Computed values

According to PET-OMAD-S+D3(BJ) (machine-learned potential), Hf2SnSSe5 (No. 156) has a bulk modulus of 44 GPa.
At the PET-OMat-S (machine-learned potential) level, SrCoCuZn (No. 160) (keeping the SrPdCuZn lattice) shows a bulk modulus of 33 GPa.